DFT results

the reaction SiH3N(CH3)2* → N(CH3)2* + SiH3* on Si-terminated TaSi2(10-12) precovered with 7.9 Cl per nm², 1.53 nm² cell by harmonic transition-state theory on optB88-vdW//rev-vdW-DF2 (remark: the same calculation in rev-vdW-DF2 missed its lab check on clean surfaces' barriers; the surface itself rearranges; the layer rearranges into a higher form than its reference, and a lower one may exist; an adsorbed state may be short-lived; it may split as it lands; the layer has a lower arrangement that the search missed; may include a further rebuilding of the surface; may be too fast, as any rise to the separated fragments isn't counted) => lg(k_fwd/s⁻¹) at 200 °C 7.1, lg(k_fwd/s⁻¹) at 300 °C 8.2, lg(k_fwd/s⁻¹) at 400 °C 9.0
Al₃Ru₂ (I4/mmm, #139), unsupported (110) film with a thickness of 0.22 nm, made, thickness of 1 atomic plane by r2SCAN (remark: this method missed its lab check on elements' work functions; magnetic here, unlike the bulk, perhaps spuriously) => Φ 4.64 eV